At the PBEsol level, the (10-10) facet of Bi2RhMg6 (P-62m) (d_slab = 21.1 Å) shows a density of electronic states g(E) within roughly 0.2 eV on either side of the Fermi level of 0.273 states/eV per atom.
At the rev-vdW-DF2 level, a neutral Pd vacancy (8-fold site) in Pd3AgCu2 (P4/mmm) (24-atom cell) (remark: doubtful) shows a density of electronic states g(E) within roughly 0.4 eV on either side of the Fermi level of 0.939 states/eV per atom.
At the HSE06 level, Al3PdIr2Zr3 (P-62m) shows a calculated band-gap energy of 0.00 eV.
At the PBEsol level, the (110) facet of InTiHf3 (Cmcm) (d_slab = 8.1 Å) shows an E_vac − E_F of 3.95 eV.